{"compound": "diamond cubic Si", "space_group": "No. 227", "system": "iridium in an interstitial position (Irᵢ), charge 0, spin 1/2, about Cs symmetry, nucleus: Si with 1 Ir at 2.33 Å and 4 Si at 2.33 to 2.60 Å, with the most spin", "method": "r²SCAN on HSE06 geometries", "remark": "the isotropic part lacks core polarization", "isotropic HFCC of ²⁹Si [MHz]": -37.6, "anisotropic ²⁹Si hyperfine constant b (A∥ = a + 2b) [MHz]": -22.4}
{"compound": "zinc-blende SiC", "system": "substitutional fluorine impurity at the carbon site (F_C), 3C polytype, charge +2, spin 1/2, about C3v symmetry, nucleus: Si with 3 C at 1.81 to 1.82 Å, with the most spin, mean of 3 alike", "method": "DD-PBE0 on HSE06 geometries", "remark": "probably depends on the cell's size; the isotropic part lacks core polarization", "isotropic HFCC of ²⁹Si [MHz]": -23.8, "anisotropic ²⁹Si hyperfine constant b (A∥ = a + 2b) [MHz]": -13.6}
{"compound": "β-Si₃N₄", "system": "native silicon interstitial (Siᵢ), charge +1, spin 1/2, about S6 symmetry, nucleus: Si with 6 N at 2.51 to 2.53 Å and 6 Si at 2.84 to 2.85 Å, part of the defect and with the most spin", "method": "r²SCAN on HSE06 geometries", "remark": "the isotropic part lacks core polarization", "isotropic HFCC of ²⁹Si [MHz]": 98.8, "anisotropic ²⁹Si hyperfine constant b (A∥ = a + 2b) [MHz]": -97.5}
{"compound": "low quartz (SiO₂)", "system": "fluorine-arsenic pair (Fᵢ–As_Si), charge -1, spin 1/2, about C1 symmetry, nucleus: Si with 4 O at 1.60 to 1.63 Å, 3.07 Å from the atom with the most spin", "method": "HSE06 hybrid DFT", "remark": "this charge is never the stable one; the isotropic part lacks core polarization", "isotropic HFCC of ²⁹Si [MHz]": -7.74, "anisotropic ²⁹Si hyperfine constant b (A∥ = a + 2b) [MHz]": -1.80}